compound, system, functional, "E_B(C 1s) (E_vac = 0, calibrated to one experimental line) [eV]", carbon 1s core-electron binding energy shift (ΔCEBE) from C bonded to 4 H in gaseous CH4 [eV], "C 1s binding-energy shift excluding final-state relaxation, relative to C coordinated to 4 H in gaseous CH4 [eV]", final-state contribution to the C 1s core-level shift relative to C bonded to 4 H in gas-phase CH4 [eV]
gaseous ethanethiol (EtSH), "C atom (bonded to 2 H, C and S), molecule in vacuo", r2SCAN ΔSCF on r2SCAN+rVV10 geometries, 291.54, 0.70, 1.58, -0.88